When a top Zr atom (originally bonded to 6 F) carrying 1 Me2amd (the surface has 1 F fewer; Me2amd = N,N'-dimethylacetamidinate) on (-111) face of β-ZrF4 (cell area 1.80 nm²) is calculated with r2SCAN+rVV10, the Zr Bader charge is 2.77 e, the total ligand charge by Bader partitioning is -0.40 e, the outward relaxation of the Zr atom is 0.09 angstrom, the d_min(Zr–surface) is 2.04 angstrom and the number of bonds anchoring the zirconium atom to the surface that remain is 5.
When a top Zr atom (originally bonded to 6 F) carrying 2 I (the surface has 2 F fewer) on β-ZrF4(100) (1.54 nm² cell) is calculated with r2SCAN+rVV10, the Zr Bader charge is 2.63 e, the total ligand charge by Bader partitioning is -0.97 e, the outward relaxation of the Zr atom is 0.00 angstrom, the d_min(Zr–surface) is 2.08 angstrom and the number of bonds anchoring the zirconium atom to the surface that remain is 5.
When a top Zr atom (originally bonded to 6 O) carrying 1 HCOO (the surface has 1 H on its O atoms) on clean (-111) facet of m-ZrO2 (cell area 1.33 nm²) is calculated with r2SCAN+rVV10, the Zr Bader charge is 2.72 e, the total ligand charge by Bader partitioning is -0.75 e, the outward relaxation of the Zr atom is 0.05 angstrom, the d_min(Zr–surface) is 2.09 angstrom and the number of bonds anchoring the zirconium atom to the surface that remain is 6.